Calculated properties

formula, space group, functional, result, experiment
AcCuSO6, P312, PBEsol, Voigt–Reuss–Hill shear modulus 55.26 GPa; VRH Young's modulus 147.5 GPa; c11 241.2 GPa; c12 121.5 GPa; c13 99.75 GPa; c33 216.8 GPa, -
NaCuZnSnSe4, No. 82, PBEsol, Voigt–Reuss–Hill shear modulus 13.19 GPa; VRH Young's modulus 36.27 GPa; c11 60.07 GPa; c12 42.76 GPa; c13 42.16 GPa, -
Mg2CdZnO4, No. 166, PBEsol, Voigt–Reuss–Hill shear modulus 74.64 GPa; VRH Young's modulus 193.8 GPa; c11 269.1 GPa; c12 106.6 GPa; c13 98.10 GPa, -
SrZnInSi2, No. 44, PET-OMAD-S (machine-learned potential), Voigt–Reuss–Hill shear modulus 25.51 GPa; VRH Young's modulus 66.97 GPa; ν (Hill average) 0.312; polycrystalline longitudinal elastic wave velocity vl 4.285 km s⁻¹; polycrystalline transverse sound velocity 2.237 km s⁻¹; elastic Debye temperature θD 269.6 K, -
SiSn, No. 58, PBEsol, Voigt–Reuss–Hill shear modulus 37.94 GPa; VRH Young's modulus 94.54 GPa; ν (Hill average) 0.246; empirically estimated Vickers hardness 5.728 GPa; polycrystalline longitudinal elastic wave velocity vl 4.968 km s⁻¹; polycrystalline transverse sound velocity 2.883 km s⁻¹, -
TiCu3, No. 221, MACE-MPA-0 (machine-learned potential), Voigt–Reuss–Hill shear modulus 29.44 GPa; VRH Young's modulus 81.20 GPa; c11 126.7 GPa; c12 104.8 GPa; c44 55.51 GPa; ν (Hill average) 0.379, -
Cd6Te5Se, No. 157, PET-MAD-S 1.6 (machine-learned potential), Voigt–Reuss–Hill shear modulus 12.91 GPa; VRH Young's modulus 34.90 GPa; highest Γ-point phonon frequency of the simulation cell 168.7 1/cm; mixing energy relative to CdSe and CdTe in the P63mc structure 4.949 meV/atom; ν (Hill average) 0.351; polycrystalline longitudinal elastic wave velocity vl 3.160 km s⁻¹, -
RbHgScF6, P312, SevenNet-0 (machine-learned potential), Voigt–Reuss–Hill shear modulus 9.04 GPa; VRH Young's modulus 24.06 GPa; c11 49.47 GPa; c12 32.44 GPa; c13 12.30 GPa; c33 24.82 GPa, -
Hg4Te3Se, No. 6, PET-OMat-S+D3(BJ) (machine-learned potential), Voigt–Reuss–Hill shear modulus 9.26 GPa; VRH Young's modulus 24.75 GPa; highest Γ-point phonon frequency of the simulation cell 160.3 1/cm; mixing energy relative to HgSe and HgTe in the Pnma structure 4.943 meV/atom; ν (Hill average) 0.337, -
cubic diamond (carbon), -, PET-OMAD-S (machine-learned potential), Voigt–Reuss–Hill shear modulus 471.1 GPa; VRH Young's modulus 1031 GPa; c11 960.4 GPa; c12 155.8 GPa; c44 523.4 GPa; ν (Hill average) 0.095, "shear modulus = 534.3 GPa (diamond, Brillouin scattering), Young's modulus = 1100 GPa (diamond, approximate value), C11 = 1076 GPa (diamond, 300 K), C12 = 130 GPa (diamond), C44 = 576 GPa (diamond, 300 K), Poisson's ratio = 0.07 (diamond, indenter)"
Al3PAsSb, No. 8, PBEsol, Voigt–Reuss–Hill shear modulus 36.96 GPa; VRH Young's modulus 94.10 GPa; ν (Hill average) 0.273; empirically estimated Vickers hardness 5.580 GPa; polycrystalline longitudinal elastic wave velocity vl 5.763 km s⁻¹, -
GeSi10C, No. 156, PBEsol, Voigt–Reuss–Hill shear modulus 57.45 GPa; VRH Young's modulus 143.8 GPa; c11 166.6 GPa; c12 61.50 GPa; c13 48.43 GPa; c33 219.6 GPa, -